Simulation summary

cubic antiperovskite Mg3AsN | HSE06 | calculated direct band gap 2.31 eV